According to r²SCAN and r²SCAN+rVV10, AgPSe₃ (space group No. 12) has a static ε_r of 13.3.
At the r²SCAN and r²SCAN+rVV10 level, Ba₄BiPO (space group No. 107) shows a largest electro-optic tensor element r_ij of 5.10 pm/V, a maximum electro-optic figure of merit n³r of 109 pm/V and a largest electro-optic n³r normalised to the permittivity along the field of 6.74 pm/V.
According to r2SCAN, LiCoC₄O₄ (space group No. 215) (remark: without LO-TO splitting) has a highest phonon wavenumber at q = 0 (without LO–TO splitting) of 2052 cm⁻¹.
According to r2SCAN, Sr(ClO₃)₂ (strontium chlorate) (space group No. 43) has a band center of the strongest IR absorption of 900 cm⁻¹, a band strength A of the most intense IR absorption of 914 km/mol, a total integrated IR intensity of 3818 km/mol and a highest polar LO phonon frequency of 1083 cm⁻¹.
According to HSE06 with spin–orbit coupling, CB electrons in pyrochlore lutetium digermanate has a Seebeck coefficient at 600 K and a carrier concentration of 1e+18 cm⁻³ of -439 μV/K, a Seebeck coefficient at 600 K and a carrier concentration of 1e+19 cm⁻³ of -246 μV/K and a Seebeck coefficient at 600 K and a carrier concentration of 1e+20 cm⁻³ of -89 μV/K.
At the r²SCAN+rVV10 level, BaY₂Te₄ (space group No. 63) (at a temperature of 600 K) shows a frequency below which phonons contribute 50% of κ_L in 100 nm grains of 52 cm⁻¹ and a frequency below which phonons contribute 90% of κ_L in 100 nm grains of 123 cm⁻¹.
Measurements on Cu2OCl2 (Fddd) find a density of 4080 kg/m³. At the r2SCAN level, melanothallite (Cu₂OCl₂) shows a distance to the convex hull of 5 meV atom⁻¹, an atomization energy per atom of 3.40 eV per atom and a mass per unit volume of 4.03 g cm⁻³.
According to r²SCAN+U, Na₄Fe₂(PO₄)₃ (space group No. 167) (remark: In frozen waves, with the same functional and other k-points, the mode nearest to the one at 229i cm⁻¹ lies at 185i, so that frequency is doubtful; In frozen waves, with the same functional and other k-points, the mode nearest to the one at 41 cm⁻¹ lies at 70, so that frequency is doubtful; In frozen waves, with the same functional and other k-points, the mode nearest to the one at 1155 cm⁻¹ lies at 1067, so that frequency is doubtful) has a % change in a per 1% change in cell volume of 0.23 and an axial strain ε_c (%) at a volume strain of 1% of 0.54.